Computed values

Crystal  Symmetry  Method  Remark  Result
CsSrVS4  P2_1/m, #11  r²SCAN+rVV10 shifted to the HSE06 gap  -  calculated E_onset − Eg 0.25 eV; absorption threshold for vertical transitions at α = 10 μm⁻¹ 2.84 eV; α at 589 nm (direct transitions only) 0.00 per μm; ideal solar cell efficiency for a 0.5 μm thick absorber with direct absorption only 8.7 %
Ti4Nb3Rh  Pmmm, #47  r²SCAN  -  unscreened plasma frequency 3.94 eV; rms band velocity at the Fermi level 2.74 ×10⁵ m/s; product of electrical resistivity ρ and carrier mean free path λ 9.45 ×10⁻¹⁶ Ω m²; ħω_p,min 2.89 eV; ħω_p (max) 5.27 eV; figure of merit ρλ along the optimal transport axis 5.69 ×10⁻¹⁶ Ω m²
Li3Mn2NpS6  C2/m, #12  r²SCAN  -  heat of formation -1.4 eV/atom
Na2PmDyTe4  P2/m, #10  r²SCAN+rVV10  4f levels left out  calculated Eg (direct) 1.38 eV; calculated E_gap with SO coupling 1.09 eV; calculated lowest direct bandgap including spin-orbit interaction 1.09 eV
Li2TiV2O6  P-1, #2  r²SCAN+U  -  me* 3.00 m₀
In4GeS3  I4/mmm, #139  r²SCAN  -  shear modulus 34.1 GPa; E-modulus 87.6 GPa; ν 0.28; mass per unit volume 5.89 g/cm^3; bulk modulus (K) 67.3 GPa; universal anisotropic index 0.04
NbMoMn4  F-43m, #216  r²SCAN  -  V/N 14 Å³ per atom
C12H12Cu3N8  P-1, #2  r²SCAN+rVV10 shifted to the HSE06 gap  -  n(0) 1.81; optical permittivity ε_opt 3.28; index of refraction at 589 nm 1.85; Δn (long-wavelength limit) 0.191; double refraction for 589 nm light 0.205; Abbe's number 29
Sr2La6Cu3TiO16  Cmmm, #65  r²SCAN+U  -  occupation n_3d per Ti atom 1.9; mean energy of the filled titanium 3d states measured from the valence band edge -3.83 eV; occupation n_2p per O atom 5.0; mean energy of the filled oxygen 2p states measured from the valence band edge -2.51 eV
SrSnVF6  P-31c, #163  r²SCAN+U  -  stiffness coefficient c11 114 GPa; stiffness coefficient c12 69.3 GPa; stiffness coefficient c13 50.4 GPa; stiffness coefficient c33 37.0 GPa; stiffness coefficient c44 27.2 GPa; stiffness coefficient c15 0.9 GPa
Ti2BiAs  P6_3/mmc, #194  r²SCAN  -  partial DOS of Ti 3d states at EF per eV and Ti atom 0.72; partial DOS of Bi 6s states at EF per eV and Bi atom 0.006; partial DOS of Bi 6p states at EF per eV and Bi atom 0.051; partial DOS of As 4s states at EF per eV and As atom 0.001; partial DOS of As 4p states at EF per eV and As atom 0.022
La4RhSn  C2/c, #15  r²SCAN  -  unscreened plasma frequency 2.16 eV; rms band velocity at the Fermi level 2.68 ×10⁵ m/s; product of electrical resistivity ρ and carrier mean free path λ 30.8 ×10⁻¹⁶ Ω m²; ħω_p,min 1.43 eV; ħω_p (max) 2.79 eV; figure of merit ρλ along the optimal transport axis 20.2 ×10⁻¹⁶ Ω m²
C6H6N2S  P2_1/c, #14  r²SCAN+rVV10  -  splitting of the top two valence bands 0.00 eV
V6NiSi  Pm-3, #200  r²SCAN  -  real part of the dielectric function at 633 nm -11; imaginary part of the relative permittivity at 633 nm 34
Cr5Rh  P4/mmm  r²SCAN  -  V/N 13 Å³ per atom
Pt2Cu3Au  P4/mmm  r²SCAN  -  average interband ε₂ between 800 and 2500 nm 31
Ca5Zn4  P2_1/c, #14  r²SCAN  -  shortest Zn–Zn bond length 2.53 angstrom; shortest Ca–Zn bond length 3.02 angstrom
CaMgSe2  R-3m, #166  r²SCAN  -  shear modulus 37.3 GPa; E-modulus 92.4 GPa; ν 0.24; mass per unit volume 3.98 g/cm^3; bulk modulus (K) 58.5 GPa; universal anisotropic index 0.01
BaAu4Bi2  I4/mmm, #139  r²SCAN+rVV10  -  N(EF) with SOC 0.35 per eV per atom
rocksalt AmSb  -  r²SCAN+rVV10  -  real part of the dielectric function at 633 nm 2.0; imaginary part of the relative permittivity at 633 nm 6.4
In4GeSb2Po  I-42m, #121  r²SCAN+rVV10  -  imaginary part of the interband dielectric function at 3 eV 11; imaginary part of the interband dielectric function at 5 eV 9.5
Ca2Mg3Zn  R-3m  r²SCAN  -  intensity reflection coefficient at 450 nm 61 %; intensity reflection coefficient at 550 nm 82 %; intensity reflection coefficient at 633 nm 85 %; intensity reflection coefficient at 650 nm 85 %
NaTl2SbCl6  P2_1/c, #14  r²SCAN+rVV10  -  heat of formation -1.4 eV/atom
Dy2Ti2O5Se2  I4/mmm, #139  r²SCAN  4f levels left out  hull distance 0.0 meV atom⁻¹; mass per unit volume 6.34 g/cm^3